Computed values

| Crystal | System | Method | Remark | Dissociation energy at 0 K [eV] |
|---|---|---|---|---|
| gas-phase dissociation SiMe3(OEt) → SiMe2(OEt) + CH3 | - | ωB97M-V//ωB97X-D3(BJ) | not checked against measurements | 4.06 |
| reaction CH2SiH3(g) → SiH3(g) + CH2(g) | parent molecule: silylmethyl radical | B2GP-PLYP-D3(BJ)//ωB97X-D3(BJ) | not checked against measurements | 4.12 |
| unimolecular decomposition of WOBr(g) to WO(g) and Br(g) | - | PBE0-D3(BJ)//ωB97X-D3(BJ) | not checked against measurements; a ground state's spin is unsure | 4.10 |
| the gas-phase dissociation CHClI → CHI + Cl | - | ωB97M-V//ωB97X-D3(BJ) | not checked against measurements; a ground state's spin is unsure | 3.73 |
| gas-phase dissociation Mo(NtBu)2(NH2) → Mo(NtBu)(NH2) + NtBu | - | PBE0-D3(BJ)//ωB97X-D3(BJ) | not checked against measurements | 4.58 |
| the gas-phase dissociation BH(NEt2) → BH + NEt2 | - | r2SCAN-D4//ωB97X-D3(BJ) | not checked against measurements | 4.88 |
| gas-phase dissociation GaMe(NH3) → Ga(NH3) + CH3 | - | ωB97M-V//ωB97X-D3(BJ) | not checked against measurements | 2.65 |
| gas-phase dissociation IrCp(CO)(PH3) → Ir(CO)(PH3) + Cp | - | B2GP-PLYP-D3(BJ)//ωB97X-D3(BJ) | not checked against measurements | 4.18 |
| reaction W(OH)2(g) → W(OH)(g) + OH(g) | - | r2SCAN-D4//ωB97X-D3(BJ) | not checked against measurements; a ground state's spin is unsure | 5.32 |
| unimolecular decomposition of NCl2Br(g) to NCl2(g) and Br(g) | - | r2SCAN-D4//ωB97X-D3(BJ) | not checked against measurements | 0.89 |
| gas-phase dissociation IrMeCl → IrCl + CH3 | - | PBE0-D3(BJ)//ωB97X-D3(BJ) | not checked against measurements; a ground state's spin is unsure | 2.69 |
| the gas-phase dissociation Nb(NtBu)(NEt2)2 → Nb(NtBu)(NEt2) + NEt2 | - | r2SCAN-D4//ωB97X-D3(BJ) | not checked against measurements; a ground state's spin is unsure | 3.70 |
| reaction Ru(OH)4(g) → Ru(OH)3(g) + OH(g) | - | ωB97M-V//ωB97X-D3(BJ) | not checked against measurements | 2.80 |
| gas-phase dissociation BCl3(NCMe) → BCl2(NCMe) + Cl | NCMe: acetonitrile | CCSD(T)//ωB97X-D3(BJ) | not checked against measurements | 3.74 |
| the gas-phase dissociation CBrI3 → CBrI2 + I | - | B2GP-PLYP-D3(BJ)//ωB97X-D3(BJ) | not checked against measurements | 1.68 |
| the gas-phase dissociation Sn(NCO)4 → Sn(NCO)3 + NCO | - | PBE0-D3(BJ)//ωB97X-D3(BJ) | not checked against measurements | 3.47 |